Computed values

Compound & System & Functional & Remark & Number of electrons that the defect gives the bottom electrode's own atoms (Bader) & Number of electrons that the defect gives the top electrode's own atoms (Bader) & Bader charge of the moved O [e] & Depth of the moved O past the electrode's first metal plane [Å] \\
\hline
VN/o-Hf0.5Zr0.5O2/VN stack in short circuit ((001)-oriented Pca2_1 film, V-terminated (111) electrodes) & 8 cation planes thick, ordered alloy, rock-salt VN strained to fit the film, abrupt single-domain model, polarization counted from cubic fluorite, polarized from bottom to top, with one O moved from the film's outermost layer into the electrode at the bottom interface, one per 79 Å², neutral cell & r2SCAN+rVV10 & not checked against measurements; an electrode reconstructed; the defect may be spread over several sites & 0.21 & -0.10 & -1.31 & 1.05 \\
TiC/o-Hf0.5Zr0.5O2/TiC stack in short circuit ((001)-oriented Pca2_1 film, Ti-terminated (111) electrodes) & 8 cation planes thick, ordered alloy, rock-salt TiC strained to fit the film, abrupt single-domain model, polarization counted from cubic fluorite, polarized from bottom to top, with one O moved from the film's outermost layer into the electrode at the bottom interface, one per 79 Å², neutral cell & r2SCAN+rVV10 & not checked against measurements; an electrode reconstructed; the defect may be spread over several sites; the film became distorted at an interface & 0.27 & 0.07 & -1.42 & 1.09 \\